First-principles data

When Sn4Au3NiLa2 in No. 115 is calculated with DFT (r2SCAN), the ρ × λ (worst axis) is 31.5 ×10⁻¹⁶ Ω m².

When TmRh4B4 in P42/nmc is calculated with DFT (r2SCAN), the ρ × λ (worst axis) is 15.6 ×10⁻¹⁶ Ω m².

When Ir2MgSc3 in No. 123 is calculated with DFT (r2SCAN), the ρ × λ (worst axis) is 23.9 ×10⁻¹⁶ Ω m².

We ran DFT (r2SCAN) on ZrMg2Sc4 in No. 65 and found that its ρ × λ (worst axis) is 58.7 ×10⁻¹⁶ Ω m².

We ran DFT (r2SCAN) on Re2Th2Si2C in No. 12 and found that its ρ × λ (worst axis) is 73.2 ×10⁻¹⁶ Ω m².

We ran DFT (r2SCAN) on Ni2Pd4Zn in C2/m and found that its ρ × λ (worst axis) is 13.4 ×10⁻¹⁶ Ω m² and its transport spin polarisation is 49 %.

When PdNi4La2As3 in No. 115 is calculated with DFT (r2SCAN), the ρ × λ (worst axis) is 47.5 ×10⁻¹⁶ Ω m².

When Au2MnNb in No. 123 is calculated with DFT (r2SCAN), the ρ × λ (worst axis) is 30.2 ×10⁻¹⁶ Ω m².

When Bi3Sc5S in No. 193 is calculated with DFT (r2SCAN), the ρ × λ (worst axis) is 41.3 ×10⁻¹⁶ Ω m² and the transport spin polarisation is 14 %.

When Cu3Ba2LiSb4 in No. 115 is calculated with DFT (r2SCAN), the ρ × λ (worst axis) is 62.0 ×10⁻¹⁶ Ω m².

We ran DFT (r2SCAN) on TaMo3BeB3 in Amm2 and found that its ρ × λ (worst axis) is 12.7 ×10⁻¹⁶ Ω m².

We ran DFT (r2SCAN) on Ga9Sc2Y in No. 123 and found that its ρ × λ (worst axis) is 10.9 ×10⁻¹⁶ Ω m².